First-principles data

Compound	Space group	Theory	Remark	Mixing enthalpy with respect to P4/nmm MgAgBi and P4/nmm MgAgSb [meV per atom]
Ag₂BiMg₂Sb	Imma, No. 74	WC	doubtful: it includes the strain energy of another functional's geometry	5.011
Mg4Ag4BiSb3	I4mm	HSE06	doubtful: it includes the strain energy of another functional's geometry	4.666